Computed values

| crystal | space group | case | theory | remark | ΔE_sub [eV] |
|---|---|---|---|---|---|
| CrIr8 | I4/mmm | Zn substituting for Ir (next to 1 Cr and 11 Ir), 1 in 24 | r2SCAN | - | 0.35 |
| Al6PAsSb4 | P1 | Pb substituting for Al (site 6 of 6), 1 in 24 | HSE06 | doubtful | 1.85 |
| Al2CaSi2 | P6_3/mmc, #194 | lead atom occupying a silicon lattice site (PbSi), 1 in 12 | SevenNet-l3i5 (machine-learned potential) | - | 0.91 |
| hP12-WB2 | P63/mmc | Ta substituting for W, 1 in 16 | HSE06 | - | -1.27 |
| Pd7MgTe2 | Fmmm, #69 | sulfur atom occupying a tellurium lattice site (STe), 1 in 6 | r2SCAN | - | 0.49 |
| chalcopyrite SnZnAs2 | I-42d, #122 | molybdenum atom occupying a zinc lattice site (MoZn), 1 in 8 | r2SCAN | - | 2.38 |
| tetradymite-type Sb2SeTe2 | - | arsenic atom occupying a selenium lattice site (AsSe), 1 in 13 | MACE-MPA-0+D3(BJ) (machine-learned potential) | - | 0.94 |
| CoMn3 | P6_3/mmc, #194 | iron atom occupying a manganese lattice site (FeMn), 1 in 18 | mBEEF | doubtful: it includes the strain energy of another functional's geometry | -0.10 |
| two-layer pseudowollastonite (CaSiO3) | C2/c, #15 | tin atom occupying a silicon lattice site (SnSi) (site 1 of 2), 1 in 6 | r2SCAN+rVV10 | - | 5.64 |
| PtIn5 | Fmmm | Sn substituting for In (site 2 of 3), 1 in 20 | HSE06 | doubtful | 0.34 |
| LaPS | Pnma | Ge substituting for P, 1 in 8 | r2SCAN+D3(BJ)-ATM | - | 1.07 |
| HgZn3Te4 | Pmm2 | Br substituting for Te (next to 2 Hg and 2 Zn), 1 in 16 | HSE06 | doubtful: it includes the strain energy of another functional's geometry | 0.85 |
| SrGe2 | R-3m, #166 | arsenic atom occupying a germanium lattice site (AsGe) (site 1 of 2), 1 in 16 | r2SCAN | - | -0.16 |
| KInBr3 | P-3 | Ga substituting for In (site 2 of 2), 1 in 8 | r2SCAN | - | 0.22 |
| ZnGeO3 | Pnma, #62 | copper atom occupying a germanium lattice site (CuGe), 1 in 8 | r2SCAN | - | 5.02 |
| BeTe | F-43m, #216 | tin atom occupying a tellurium lattice site (SnTe), 1 in 27 | PET-OMat-S (machine-learned potential) | - | 3.29 |